HSE06 predicts that Zn12Si5GeO24 (P1, triclinic) (remark: doubtful: it includes the strain energy of another functional's geometry) has an energy of mixing ΔE_mix (reference states: Zn2SiO4 and Zn2GeO4, both in space group R-3) of 1.465 meV per atom.
AM05+U gives Zn6SiGe2O12 (P1, triclinic) (remark: doubtful: it includes the strain energy of another functional's geometry) an energy of mixing ΔE_mix (reference states: Zn2SiO4 and Zn2GeO4, both in space group R-3) of 4.100 meV per atom.